1. hydroxylated monoclinic HfO2(-111), with 2.3 terminal OH and 2.3 bridging OH per nm², surface O atom (bonded to 2 Hf, and to C of the adsorbate; 0.6 Å below the adsorbate-free surface's top heavy atom) beside intact adsorbed hexafluorobutadiene, coverage 0.76 per nm²: r²SCAN ΔSCF on r²SCAN+rVV10 geometries (remark: its lab check passed, but had no case like this; a bond of the surface opens) oxygen 1s ionisation energy referred to the adsorbate-free surface's vacuum level after calibration against a single measured line 536.94 eV, XPS chemical shift of O 1s from the substrate component 1.74 eV, initial-state contribution to the O 1s core-level shift relative to the substrate peak 0.81 eV, final-state contribution to the O 1s core-level shift relative to the substrate peak 0.93 eV
2. α-cristobalite SiO2(101) slab with single (Q3) silanols at a coverage of 4.9 nm⁻², O atom (in Cl2OV; bonded to V; accepting an H bond from O) of the adsorbed product of the step O-H* + VOCl3 → O-VOCl2* + HCl, coverage 0.61 × 10¹⁴ cm⁻²: HSE06 ΔSCF on r²SCAN+rVV10 geometries (remark: its lab check passed, but had no case like this; the product may have lower forms) oxygen 1s ionisation energy referred to the adsorbate-free surface's vacuum level after calibration against a single measured line 537.85 eV, XPS chemical shift of O 1s from the substrate component -0.11 eV